Computed values

1. *MoO2I2 → *MoO2I + *I on C2H5*-precovered Mo(110), 3.6 C2H5* nm⁻², 1.12 nm² cell: RPBE//rev-vdW-DF2 (remark: the layer rearranges into a higher form than its reference, and a lower one may exist; no saddle, as the path falls straight to the products; the top lies below the separated reactants or products) barrier along the proposed path, relative to the adsorbed reactant -0.17 eV, top of the proposed energy profile, with the gas-phase reactant as the zero of energy -2.72 eV